## VSnS3Te in P3m1, neutral S self-interstitial, 24 atoms per supercell
DFT (LDA) results
DOS within ~0.4 eV of EF: 0.483 states/eV per atom
spin polarisation of the electronic states near the Fermi level: 55.53 %
cell spin magnetic moment: 6.211 Bohr magnetons
largest local magnetic moment (spin contribution): 1.579 Bohr magnetons

## ScMnPt2 in P4/mmm, neutral missing Sc atom, 32 atoms per supercell
DFT-PBEsol results
DOS within ~0.4 eV of EF: 0.467 states/eV per atom
spin polarisation of the electronic states near the Fermi level: -60.88 %
cell spin magnetic moment: 33.23 Bohr magnetons
largest local magnetic moment (spin contribution): 3.820 Bohr magnetons

## Mo7Ag in C2/m
DFT-r2SCAN results
DOS within ~0.4 eV of EF: 0.668 states/eV per atom

## Au6AgIn2Sb in Cm
DFT-PBEsol results
DOS within ~0.4 eV of EF: 0.287 states/eV per atom

## PdAuCuSn4 in P2/m
DFT-HSE06 results
DOS within ~0.4 eV of EF: 0.323 states/eV per atom
excess enthalpy over a mechanical mixture of R-3m Pd2CuSn4 and R-3m Au2CuSn4: -1.888 meV per atom

## hcp Co in P63/mmc, Re substituting for Co, 1 in 36
BEEF-vdW results
remark: doubtful
DOS within ~0.4 eV of EF: 0.978 states/eV per atom
spin polarisation of the electronic states near the Fermi level: -48.80 %
cell spin magnetic moment: 51.77 Bohr magnetons
largest local magnetic moment (spin contribution): 1.633 Bohr magnetons

## La2Au3GaAl4 in P-4m2, Sn replacing Al (site 2 of 3), 12.5% Sn-doped
HSEsol results
DOS within ~0.4 eV of EF: 0.345 states/eV per atom

## hcp Al in P63/mmc, Nb substituting for Al, 5.56% Nb
BEEF-vdW results
remark: doubtful: the k-mesh, or the interpolation on it, may be too coarse
DOS within ~0.4 eV of EF: 0.437 states/eV per atom

## A15-type V3Ge, Na replacing Ge, 1 out of 8
DFT-r2SCAN results
DOS within ~0.4 eV of EF: 1.134 states/eV per atom

## TiNbWN3 in P3m1
WC results
DOS within ~0.4 eV of EF: 0.297 states/eV per atom

## Zr3TiVGe3 in P-31m
r²SCAN+SOC results
DOS within ~0.4 eV of EF: 0.538 states/eV per atom

## Hf2Ta2AlC3 in P63/mmc, Zr replacing Hf, 25% Zr-doped
DFT (LDA) results
DOS within ~0.4 eV of EF: 0.250 states/eV per atom

## ScPt2Ag in I4/mmm, Cd replacing Ag, 1 out of 8
DFT-PBEsol results
DOS within ~0.4 eV of EF: 0.357 states/eV per atom

## Ba4Ir2O9 in P-3m1, S substituting for O (5-fold site), 1 in 18
DFT-PBEsol results
DOS within ~0.4 eV of EF: 0.519 states/eV per atom
spin polarisation of the electronic states near the Fermi level: -2.55 %
cell spin magnetic moment: 6.437 Bohr magnetons
largest local magnetic moment (spin contribution): 0.801 Bohr magnetons

## Ti2MnRh2CoAl2 in P-4m2
DFT-r2SCAN results
remark: doubtful: the average over energy may be far from the value at the Fermi level itself, and can even change the other way
DOS within ~0.4 eV of EF: 0.413 states/eV per atom

## Au8In3 in C2/m
DFT-r2SCAN results
DOS within ~0.4 eV of EF: 0.259 states/eV per atom

## Np2Se5 in P42/nmc
DFT-r2SCAN results
DOS within ~0.4 eV of EF: 0.802 states/eV per atom
spin polarisation of the electronic states near the Fermi level: 80.53 %
largest local magnetic moment (spin contribution): 3.542 Bohr magnetons

## Zr2O in P312, neutral missing O atom (site 3 of 5), 36 atoms per supercell
DFT-HSE06 results
DOS within ~0.4 eV of EF: 0.320 states/eV per atom

## Ti4AuN3 in P63/mmc, Cl replacing N (site 1 of 2), 4.17% Cl-doped
mBEEF results
DOS within ~0.4 eV of EF: 0.458 states/eV per atom

## BaAu3Ge in P4/nmm, In substituting for Au (site 1 of 3), 16.7% In
DFT-r2SCAN results
DOS within ~0.4 eV of EF: 0.408 states/eV per atom

## SrAg3Al2 in Cmcm, neutral interstitial N, 24 atoms per supercell
DFT-PBEsol results
DOS within ~0.4 eV of EF: 0.351 states/eV per atom

## TiMnTe4 in P-3m1, neutral missing Mn atom, 24 atoms per supercell
DFT-HSE06 results
DOS within ~0.4 eV of EF: 0.349 states/eV per atom
spin polarisation of the electronic states near the Fermi level: 28.47 %
cell spin magnetic moment: 5.921 Bohr magnetons
largest local magnetic moment (spin contribution): 3.792 Bohr magnetons

## Yb5Au3 in I4/mcm, neutral Au interstitial, 32-atom cell
DFT-r2SCAN results
remark: doubtful
DOS within ~0.4 eV of EF: 6.081 states/eV per atom

## CaMnFeC2 in Fdd2
TM results
DOS within ~0.4 eV of EF: 0.540 states/eV per atom
spin polarisation of the electronic states near the Fermi level: -29.56 %
largest local magnetic moment (spin contribution): 0.835 Bohr magnetons